Calculated properties

α-cristobalite SiO2(101) terminated by 4.9 non-geminal single silanol groups per nm², reaction O-AlMeCl* + NH3 → O-AlCl(NH2)* + CH4 (co-reactant's ligand exchange; following O-H* + AlMe2Cl → O-AlMeCl* + CH4; the grafted Al is bonded to one O and one OH of the surface), 1.63 nm² cell; HSE06-D3(BJ)//r2SCAN+rVV10 (remark: r2SCAN+rVV10 missed its lab check on barriers; the saddle covers only part of the step); ΔE‡ (from the adsorbed state): 1.37 eV; ETS relative to separated reactants: 0.08 eV; reverse barrier from the adsorbed products: 1.10 eV